We ran r2SCAN on Ni substituting for Ru at the Σ5 (210)[001] symmetric tilt grain boundary in CsCl-type RuAl (most stable site, one solute atom per 1.19 nm²) and found that its shortest Ni-Al distance from the solute is 2.43 Å, its shortest Ni-Ru distance from the solute is 2.77 Å, its Bader charge of the Ni solute is -1.34 e and its Voronoi volume of the Ni solute is 12.9 Å³.